Within DFT-PBEsol, In₅GaN₆ (space group C222) is found to have an E_form of -0.07 eV atom⁻¹.
LaCu₂Zn₃ (space group P6/mmm) was studied in DFT-HSE06, where its average DOS within approximately ±0.2 eV of the Fermi level equals 0.412 states/eV per atom.
Within DFT-PBEsol, Y3PdGa2 (space group P4/mmm) is found to have an average DOS within approximately ±0.2 eV of the Fermi level of 0.472 states/eV per atom, a polycrystalline shear modulus in the Voigt-Reuss-Hill approximation of 35.21 GPa, an aggregate Young's modulus Y (VRH) of 92.03 GPa, a c11 of 116.3 GPa, a c12 of 63.24 GPa and a c13 of 63.68 GPa.
TaNb₂Mo₅ (space group I4/mmm) (-1.5% biaxial strain in the (001) plane) was studied in rev-vdW-DF2, where its theoretical VBM–CBM gap equals 0.00 eV.
ordered Sr₀.₅Ca₀.₅O₂ (space group C2) was studied in rSCAN, where its hole eff. mass (directional harmonic avg.) equals 1.586 m0.
FePdRhGe (space group F-43m) was studied in RPA@PBEsol (remark: doubtful: it includes the strain energy of another functional's geometry), where its E_form equals -0.29 eV atom⁻¹.
Within DFT-HSE06, 2H-BaNiO3 (space group P63/mmc) (+2% biaxial strain in the (0001) plane) is found to have a theoretical minimum direct band gap of 3.220 eV.
Within TASK, Be₂Sn₂P₃Bi (space group C2) is found to have a hole eff. mass (directional harmonic avg.) of 0.172 m0.